Simulation summary

When antifluorite Rb2Se (Fm-3m) is calculated with the study of doping limits (r2SCAN+rVV10, against HSE06's band edges), the p-type dopability limit above the valence band edge is 0.56 eV and the CBM energy minus n-type Fermi-level pinning energy is -0.87 eV.

When cubic BaO$_3$Zr (Pm$\bar{3}$m) is calculated with r2SCAN, the theoretical density is 6.18 g/cm3, the energy relative to competing phases is -52 meV per atom and the cohesive energy is 6.85 eV atom⁻¹. Experiment gives BaO3Zr (Pm-3m) a density of 6.23 g/cm³ (cubic perovskite, theoretical density).

When Ba$_3$HfN$_6$Ti$_2$ (Cmce) is calculated with r2SCAN, the formation energy per atom is -1.47 eV atom⁻¹.

When a (021)-oriented surface of OsSSe (Pmn2$_1$) is calculated with r2SCAN (remark: may be polar), the specific surface energy is 1.42 J/m2.

We ran r2SCAN on interstitial H in Co3Ni (P63/mmc) and found that its E$_{bind}$ (single H interstitial) is -0.16 eV, its relaxation volume of one H interstitial is 2.4 Å³, its difference in total cell magnetic moment (with minus without one interstitial H atom) is 0.28 Bohr magnetons and its drop in the cell's total magnetization with one H atom added is -0.28 Bohr magnetons.

When a (0001)-oriented surface of Ga$_2$GeSiTe$_2$ (R3m) is calculated with r2SCAN+rVV10, the specific surface energy is 0.13 J/m2.

We ran an optimally tuned hybrid (PBE-based) on As$_{12}$S$_8$Se (Cm) and found that its tuned short-range Fock exchange fraction α is 31.4 % and its spread of the Wannier function used for tuning is 4.11 Å².

We ran r2SCAN+U on the (111) surface of Mo2O3 (Ia-3) (on: cation) (remark: with the H2O split) and found that its adsorption energy of H$_2$O at a cation site is -1.71 eV and its CO adsorption energy minus H$_2$O adsorption energy on a metal/metalloid cation is 0.64 eV.

We ran r2SCAN0 on BaLi$_2$S$_4$Si (I$\bar{4}$2m) and found that its total magnetic moment per atom is 0.00 Bohr magnetons per atom.

When AuFeSe$_2$ (Pna2$_1$) is calculated with r2SCAN, the formation energy per atom is -0.20 eV atom⁻¹.

We ran r2SCAN on Cr$_3$Mg$_2$N$_5$ (Cmc2$_1$) and found that its theoretical E$_{gap}$ is 0.00 eV.

When AgBi$_2$CuK$_4$ (C2/m) is calculated with r2SCAN+rVV10, the volume is 33.9 Å^3/atom.